{"formula": "rearranged NH₂/NH-functionalized a-Si₃N₄ surface", "case": "recoil ejection of NH2 from the surface, single 6.206 eV recoil event, entire NH₂ fragment knocked perpendicularly away from the surface, initially held by 1 N–Si bond with its N atom 0.75 Å lower than the highest atom, lateral cell area 1.16 nm², 0 K", "xc": "r²SCAN molecular dynamics", "remark": "a learned potential made the glass", "magnetic moment enclosed by the atom-centred spheres of the NH₂ at a simulation time of 6.34 fs [μB]": 0.00, "magnetic moment enclosed by the atom-centred spheres of the NH₂ at a simulation time of 15.1 fs [μB]": 0.00, "magnetic moment enclosed by the atom-centred spheres of the NH₂ at a simulation time of 25.6 fs [μB]": 0.42, "magnetic moment enclosed by the atom-centred spheres of the NH₂ at a simulation time of 42.1 fs [μB]": 0.56, "magnetic moment enclosed by the atom-centred spheres of the NH₂ at a simulation time of 61.12 fs [μB]": 0.60}